First-principles data

[DFT (r2SCAN)] cubic GaAs in No. 216, substitutional Ga on the As site at the As core of a Lomer dislocation, Burgers vector 1/2⟨110⟩, line along ⟨110⟩, glide plane (001), core structure: 5/7 ring, one defect per 16.0 Å of line (remark: this method missed its lab check in Si; may be much too strong, as the cell's other dislocations add to the shear; the clean dislocation would itself be charged; includes the potential of a charged line, which depends on the cell; the crystal between the cell's cores is strongly sheared): E_bind to the dislocation, positive when bound, E_F at 47% of E_g from the valence band maximum, q_core = -2 and q_bulk = -1 = 1.43 eV
[harmonic transition-state theory on r2SCAN+rVV10//rev-vdW-DF2] the reaction SiH2Cl2* → SiHCl2* + H* on Ru/Si-terminated CsCl-type RuSi(110) precovered with 2.1 tmm per nm², 0.97 nm² cell, tmm: trimethylenemethane (remark: the same calculation in rev-vdW-DF2 missed its lab check on clean surfaces' barriers; the surface itself rearranges; the layer rearranges into a higher form than its reference, and a lower one may exist): log10 of the reverse rate constant in s⁻¹ at 300 °C, per site at unit coverages = 5.4, log10 γ (reaction probability per gas-phase collision with the surface, no blocking by the layer, 300 °C) = 0.0